First-principles data

When triclinic LiSe5S3 in P1 is calculated with HSE06+D3(BJ) (remark: doubtful: it includes the strain energy of another functional's geometry), the mixing energy relative to LiSe8 and LiS8 in the C2/m structure is 21.89 meV atom⁻¹.